DFT results

With SG4, we obtain for the (100) facet of Al₅Cu₄Co [#12] (20.0-Å-thick slab) a work function Φ of 4.08 eV.
Calculations on the (11-20) surface of Sc2HfIr2 [P-3m1] (6.7 Å film) with optB88-vdW (remark: doubtful: it includes the strain energy of another functional's geometry) yield a specific surface energy of 1.83 J/m2.
With HSE06, we obtain for the (100) facet of PdBaO₃ [#12] (14.6-Å-thick slab) an EA of 1.66 eV.
With GAM, we obtain for TlZnCsF₄ [#42] a directionally averaged hole effective mass (harmonic mean) of 1.781 mₑ.
With optB86b-vdW, we obtain for the Ru_Ta defect (site 1 of 3) in 4H(a)-TaSe₂ (1 of 16 replaced) (remark: doubtful: it includes the strain energy of another functional's geometry) a substitutional energy of 0.75 eV.
With GAM, we obtain for SiS₂ [#33] a theoretical minimum direct band gap of 3.549 eV.
Calculations on ordered Hf₁.₅Zr₀.₅Pt₂AlBi [#5] with r2SCAN yield a mean interatomic distance between zirconium and its 10 nearest neighbouring atoms of 3.004 Å and a mean interatomic distance between hafnium and its 10 nearest neighbouring atoms of 2.994 Å.
Calculations on Ti2TaRu6Al3 [P-3m1] with r²SCAN+SOC yield a density of states within about 0.4 eV of the Fermi energy of 0.681 states/eV per atom.
With HSE06, we obtain for Sn₆Fe₄Mg [#121] a total magnetic moment per atom of 0.92 μB per atom.
Calculations on the neutral Oᵢ defect in Ba₆PN₂ [#2] (simulation box of 36 atoms) with HSE12s yield a density of states within about 0.4 eV of the Fermi energy of 0.356 states/eV per atom.
Calculations on the Sr_Rb defect in vacancy-ordered double perovskite PtRb₂Cl₆ (1 of 8 replaced) with r2SCAN (remark: doubtful) yield a substitutional energy of -1.76 eV.
With PBEsol, we obtain for the (010) facet of Al₄Ni₄CoTi [#8] (4.1-Å-thick slab) a work function Φ of 4.76 eV.
Calculations on Mo₂V₃NbSi₄ [#38] with HISS yield a density of states within about 0.4 eV of the Fermi energy of 0.414 states/eV per atom and an E_mix (ref. Nb₂MoSi₂ and V₂MoSi₂, both P4/mbm) of 23.32 meV per atom.
Calculations on the neutral Va_V defect in VMgSiO₅ [#9] (simulation box of 32 atoms) with r2SCAN yield an average displacement of first-nearest-neighbor atoms away from the defect site of 0.195 Å and a displacement d_max of the most displaced host atom of 0.714 Å.
With MACE-MPA-0 (machine-learned potential), we obtain for GaYSe₂ [#160] a cell volume per atom of 25.7 Å³ per atom.
With r2SCAN, we obtain for FeCo2Ni4 [R3m] a theoretical band gap E_g of 0.00 eV.